orthorhombic PdNiGe₂ (Pmc2₁, #26), (0 1 0) surface plane, d_slab = 18.0 Å
functional: MACE-MPA-0 (machine-learned potential)
surface energy γ: 1.3 J/m2

lead sulphide, V_S[0] in a sheet, 36-atom host supercell
functional: LDA
remark: doubtful
ionization potential (IP): 3.8 eV

hexagonal niobium(IV) carbide (P6₃/mmc, #194), (101̄0) surface plane, d_slab = 6.4 Å
functional: GGA-PBE
mean nearest-neighbor separation: 2.095 angstrom
vertical distance between the film's topmost and bottommost nuclei: 4.364 angstrom
minimum atomic pair distance r_min: 2.063 angstrom

zinc-blende GaAs (F-43m), (110) surface, 10.2 Å film
functional: GGA-PBE
electron affinity χ: 4.1 eV
experimental value: electron affinity = 4.07 eV (single crystal, (110) face, photoelectric threshold minus gap)

Te (P3121), (0001) surface, 8.0 Å film
functional: r²SCAN+D3(BJ)
calculated E_gap: 0.0 eV
experimental value: bulk Te (hexagonal, P3121): band gap = 0.33 eV

wurtzite cadmium(II) sulfide (P6₃mc, #186), (101̄0) surface plane, d_slab = 3.6 Å
functional: MACE-MPA-0 (machine-learned potential)
surface energy γ: 0.2 J/m2

monoclinic InAlN₂ (Cm, #8), (0 1 0) surface plane, d_slab = 6.6 Å
functional: r²SCAN
surface energy γ: 1.8 J/m2

trigonal SnGe₃ (P3m1, #156), (112̄0) surface plane, H-passivated thin film, t = 6.3 Å
functional: LDA
calculated direct gap Eg,dir: 1.974 eV

cubic ScNi₂ (Fd3̄m, #227), Fe_Ni, site fraction 1/16
functional: r²SCAN
substitution energy: 0.6 eV

orthorhombic InGaAlN₃ (Imm2, #44), Cd_In, site fraction 1/5
functional: LAK
net spin magnetic moment per cell: 1 Bohr magnetons
largest single-site spin moment (m_max): 0.199 Bohr magnetons

defect chalcopyrite zinc gallium sulfide, Cd_Zn, site fraction 1/5
functional: PET-OMat-S (machine-learned potential)
substitution energy: 0.4 eV

monoclinic CrMnAlSb (P2₁, #4), (0 0 1) surface plane, d_slab = 5.0 Å
functional: GGA-PBE
magnetization M: 1.7 μB per atom

orthorhombic Ta₂NbCN₂ (Amm2, #38)
functional: MACE-MPA-0 (machine-learned potential)
incompressibility: 284 GPa

orthorhombic W₃Mo₂ (Fmmm, #69), (0 1 0) surface plane, d_slab = 4.5 Å
functional: GGA-PBEsol
density of states N(E) averaged over approximately EF ± 0.2 eV: 0.933 states/eV per atom

rhombohedral Zn₂PBr (R3m, #160), two-dimensional (2D) nanosheet, 2-layer
functional: PET-OMAD-S+D3(BJ) (machine-learned potential)
cleavage energy Ecl: 0.5 J/m2

low cristobalite (silicon dioxide), V_O[0], oxygen-rich, 24 atoms/cell
functional: LDA
remark: doubtful: it includes the strain energy of another functional's geometry
formation enthalpy: 5.5 eV

rhombohedral Ru₄GeSi₃ (R3, #146), V_Ru[0] (next to 2 Ge, 6 Ru and 5 Si), 32-atom cell, μi = μi(pure element)
functional: r²SCAN
formation enthalpy: 1.4 eV

monoclinic ZrTiSiGe (P2₁/m, #11), (0 1 0) surface plane, d_slab = 5.6 Å
functional: GGA-PBEsol
surface energy γ: 1.8 J/m2

WSSe, Cl substituting for S in a sheet, 1 in 12
functional: GGA-PBEsol
a-axis length: 3.203 angstrom
b-axis length: 5.539 angstrom
thickness between the outermost atoms: 3.422 angstrom
average distance from the dopant site to its 3 nearest neighbors: 2.490 angstrom
relative variation of the area per atom: -0.313 %

Bi₆Te₆Se₂S, two-dimensional (2D) nanosheet
functional: rSCAN
remark: doubtful: it includes the strain energy of another functional's geometry
E_form: -0.3 eV atom⁻¹

γ-titanium monoaluminide, (1 1 0) surface plane, d_slab = 14.0 Å
functional: GGA-PBE
electron work function: 4.1 eV

anti-CdI2-type dititanium monoxide (P3̄m1, #164), (101̄0) surface plane, d_slab = 10.3 Å
functional: GGA-PBE
electron work function: 3.6 eV

rhombohedral Mg₂SnGeO₆ (R3, #146), V_Sn[0], 40-atom host supercell
functional: PW91
net spin magnetic moment per cell: 4 Bohr magnetons
largest single-site spin moment (m_max): 0.587 Bohr magnetons

trigonal Mo₂SSe₃ (P3m1, #156), Sb_Se (site 3 of 3), site fraction 1/12
functional: LDA
remark: doubtful
net spin magnetic moment per cell: 0.000 Bohr magnetons
largest single-site spin moment (m_max): 0.000 Bohr magnetons